We ran r2SCAN on HfZrAg8 (space group C2/m, #12) (uniaxially strained by +2.4% along [100]) (remark: doubtful) and found that its energy relative to the unstrained cell is 2.587 meV/atom.
We ran EAM (force field) on Co7Ni2Cu (space group P3m1) (-2.4% uniaxial strain along [0001]) and found that its energy relative to the unstrained cell is 5.483 meV/atom and its uniaxial stress, positive in tension is -6.516 GPa.
When BaAg2SiO3Se (space group Cmm2, #35) (biaxially strained by +2% in the (100) plane, cell otherwise fixed) is calculated with PBEsol, the energy relative to the unstrained cell is 5.255 meV/atom and the mean in-plane stress, positive in tension is 2.268 GPa.
When ilmenite-type CdSnO3 (uniaxially strained by -2.4% along [1-100]) is calculated with PBEsol, the energy relative to the unstrained cell is 3.950 meV/atom and the uniaxial stress, positive in tension is -4.002 GPa.